Calculated properties

| compound | space group | functional | atomic volume [Å³/atom] |
|---|---|---|---|
| orthorhombic TiNF | Pmmn, No. 59 | r2SCAN+rVV10 | 11.4 |